NpCuPO (P4/nmm), uniaxial strain ∥ [001]: +2.4%, transverse dimensions constant
functional: r2SCAN
electronic DOS in a window of about ±0.2 eV centered on the Fermi energy: 0.482 states/eV per atom
electron spin polarization in an energy window around EF: 89.09 %
largest local spin magnetic moment μ_spin: 3.188 Bohr magnetons

VBr3 (C2/m), on the lattice of VCl3
functional: r²SCAN+D3(BJ)
remark: doubtful
electronic DOS in a window of about ±0.2 eV centered on the Fermi energy: 0.171 states/eV per atom

Hf2GaN (hafnium gallium nitride) (R-3m), uniaxial strain ε = -1.5% along [11-20]
functional: PBEsol
electronic DOS in a window of about ±0.2 eV centered on the Fermi energy: 0.339 states/eV per atom
Fermi velocity averaged over the Fermi surface: 5.155 10⁵ m/s
E_strained − E_unstrained: 2.715 meV per atom
uniaxial normal stress (compression negative): -3.780 GPa

Mo-Co-Cu compound Mo3Co2Cu3 (R32), using the Mo3Ir2Cu3 cell parameters
functional: optB88-vdW
electronic DOS in a window of about ±0.2 eV centered on the Fermi energy: 0.932 states/eV per atom
electron spin polarization in an energy window around EF: -1.99 %
largest local spin magnetic moment μ_spin: 0.495 Bohr magnetons

Ti2NbHfSi4 (Pmmm)
functional: vdW-DF2
electronic DOS in a window of about ±0.2 eV centered on the Fermi energy: 0.595 states/eV per atom

Y-Au-Mg compound Y2AuMg (Fm-3m)
functional: r2SCAN
electronic DOS in a window of about ±0.2 eV centered on the Fermi energy: 0.697 states/eV per atom
Fermi velocity averaged over the Fermi surface: 4.150 10⁵ m/s

Y-Zn-Ga compound Y3Zn2Ga (P-3m1), (0001)-plane biaxial strain: +2.4%
functional: AM05
electronic DOS in a window of about ±0.2 eV centered on the Fermi energy: 0.908 states/eV per atom

Ca-Pt-Au compound CaPt2Au4 (I4/mmm), uniaxial strain ∥ [110]: +2.4%, transverse dimensions constant
functional: r²SCAN+SOC
electronic DOS in a window of about ±0.2 eV centered on the Fermi energy: 0.424 states/eV per atom

Co3Al2B2 (Cmmm)
functional: r2SCAN
electronic DOS in a window of about ±0.2 eV centered on the Fermi energy: 0.619 states/eV per atom
polycrystalline shear modulus in the Voigt-Reuss-Hill approximation: 106.5 GPa
aggregate Young's modulus Y (VRH): 272.7 GPa
Poisson's ratio from the Hill-averaged bulk and shear moduli: 0.280
longitudinal sound speed in the polycrystalline material: 7.468 km s⁻¹
transverse elastic wave velocity in the polycrystal: 4.128 km s⁻¹

Mo-Co-Cu compound Mo3Co3Cu (R3m), under an applied pressure of 4 GPa
functional: r2SCAN
electronic DOS in a window of about ±0.2 eV centered on the Fermi energy: 0.776 states/eV per atom
electron spin polarization in an energy window around EF: -22.13 %
largest local spin magnetic moment μ_spin: 1.697 Bohr magnetons

Ta-W-Co compound Ta2WCo5 (Pmmm), under an applied pressure of 12 GPa
functional: WC
electronic DOS in a window of about ±0.2 eV centered on the Fermi energy: 0.951 states/eV per atom

CoNi2Zn (P4/mmm)
functional: HSE06
electronic DOS in a window of about ±0.2 eV centered on the Fermi energy: 0.389 states/eV per atom
electron spin polarization in an energy window around EF: -56.96 %
largest local spin magnetic moment μ_spin: 2.017 Bohr magnetons

tetragonal rutile vanadium dioxide, under +1.5% shear between [110] and [001]
functional: mBEEF
electronic DOS in a window of about ±0.2 eV centered on the Fermi energy: 0.447 states/eV per atom
electron spin polarization in an energy window around EF: 100 %
largest local spin magnetic moment μ_spin: 1.186 Bohr magnetons

CoCu (Pm-3m)
functional: PBEsol+SOC
electronic DOS in a window of about ±0.2 eV centered on the Fermi energy: 0.877 states/eV per atom
largest local spin magnetic moment μ_spin: 1.402 Bohr magnetons
maximum magnitude of the site-projected orbital moment: 0.087 Bohr magnetons

Co-Pb compound CoPb (C2/m)
functional: HSE06
electronic DOS in a window of about ±0.2 eV centered on the Fermi energy: 0.404 states/eV per atom

Ti-Ta-Al compound TiTa5Al2 (P-4m2), using the TiMo5Al2 cell parameters
functional: vdW-DF2
electronic DOS in a window of about ±0.2 eV centered on the Fermi energy: 1.331 states/eV per atom